Calculated properties

| Compound | Case | Method | Remark | Log10 of the uptake rate on W(110) over that on Si3N4 (150 °C) | Log10 of the uptake rate on W(110) over that on Si3N4 (250 °C) | Log10 of the uptake rate on W(110) over that on Si3N4 (350 °C) |
|---|---|---|---|---|---|---|
| bare W(110) vs. amorphous Si<sub>3</sub>N<sub>4</sub> (4.3 nm⁻² NH<sub>2</sub>, 4.3 nm⁻² NH) | initial uptake of Hf(NO3)4 after the inhibitor aniline (100 Pa; a layer with a one-molecule gap in each cell wherever it stays), precursor partial pressure 10 Pa | transition-state theory on r2SCAN+rVV10 (no better than guessing on published processes) | this method missed its lab check on sticking probabilities; first steps on ideal surfaces, not a film's selectivity; one patch of a glass that a learned potential made; the slab has a lower form; this approach missed its lab check on selectivity; uptake on Si3N4 may be too high; uptake on W(110) may be too high | 0.0 | 0.7 | 1.7 |